At the HSEsol level, Ga$_{3}$Al$_{4}$As$_{6}$Sb in Imm2, no. 44 shows a calculated E$_{g}$ (direct) of 1.464 eV.